Computed values

## CaY3In2 [Pmma], (100) surface, ending in half a plane of CaY over Y2In2
r²SCAN results
mean surface energy γ: 1.02 J/m²
average isotropic surface stress (positive = tensile): 0.8 N/m

## ZrCoIrIn [F-43m], (110) surface, ending in ZrCoIrIn over ZrCoIrIn
r²SCAN results
sphere-integrated magnetic moment of the topmost cobalt atoms: 1.63 μ_B

## SrCuScTe2S [Cmcm], (001) surface, ending in half a plane of SrCuS over Te, from the bulk band edges
HSE06 results
ionization energy: 4.39 eV

## Ta2V0.5Fe0.5O6 [No. 136], disordered solid solution
r2SCAN+U results
volume per atom: 11.6 A^3/atom